Calculated properties

Compound; Space group; Case; Theory; Result
Al2O3; Pbcn; Co substituting for Al, 1 in 16; HSE; "a 6.992 Å; length of lattice vector b 4.794 Å; c-axis lattice parameter 4.932 Å; ⟨d⟩ from the doped site to its 6 NNs 1.924 Å; ΔV/V (per-atom volumes) -0.081 %"
Al1 Ga2 Sb3; P31m; Te replacing Sb (Te_Sb) (next to 4 Ga), substituted fraction x = 1/18; r²SCAN; "a 7.540 Å; c-axis lattice parameter 7.137 Å; ⟨d⟩ from the doped site to its 4 NNs 2.768 Å; ΔV/V (per-atom volumes) 0.843 %"
Hf3Sn2S5Se5; P3m1; In substituting for Sn (site 2 of 2), 1 in 6; r²SCAN+rVV10; "a 3.702 Å; c-axis lattice parameter 30.49 Å; ⟨d⟩ from the doped site to its 6 NNs 2.682 Å; ΔV/V (per-atom volumes) -0.098 %"
Ir7 Nb1; Fm-3m; Ag replacing Ir (Ag_Ir) (next to 12 Ir), substituted fraction x = 1/28; r²SCAN; "a 7.761 Å; ⟨d⟩ from the doped site to its 12 NNs 2.803 Å; ΔV/V (per-atom volumes) 0.616 %"